Simulation summary

Y2ClF in R3m, rhombohedral, (11-20) facet, t_film = 3.7 Å by DFT (LDA) (remark: doubtful: it includes the strain energy of another functional's geometry) → surface energy 0.92 J/m2
WGeSi in Amm2, Sn substituting for Ge (next to 1 Ge, 4 Si and 5 W), 12.5% Sn by DFT-PBEsol → a 3.270 angstrom, lattice parameter b 6.561 angstrom, unit-cell parameter c 16.12 angstrom, mean distance between the dopant and its 10 nearest neighbours 2.736 angstrom, ΔV/V (per-atom volumes) 1.959 %
Ru2PtNi in Cm, monoclinic, (010) facet, t_film = 4.0 Å by DFT-r2SCAN → WF 4.75 eV
ordered Si0.75Ge0.25C in Pm-3m, cubic by DFT-PBE → shear modulus (VRH average) 157.1 GPa, modulus of elasticity (Hill average) 378.7 GPa, excess enthalpy over a mechanical mixture of Fm-3m GeC and Fm-3m SiC 64.90 meV/atom
PtNiCu6 in P4/mmm, tetragonal by DFT-PBEsol (remark: doubtful) → N(E) within ~0.4 eV of EF 0.517 states/eV per atom
Si7C in P-1, triclinic, substitutional B impurity at the C site, 1 out of 4 by GFN1-xTB (tight binding) → N(E) within ~0.4 eV of EF 0.169 states/eV per atom
AgCu2Sn in Pmmn, orthorhombic, (100) facet, t_film = 6.6 Å by PW91 (remark: doubtful) → N(E) within ~0.2 eV of EF 0.362 states/eV per atom
hexagonal ZnTiO3, (0001) facet, t_film = 9.2 Å by DFT-PBEsol → mean nearest-neighbor separation 1.890 angstrom, extent of the slab's atomic coordinates along the surface normal 7.215 angstrom, minimum interatomic distance 1.855 angstrom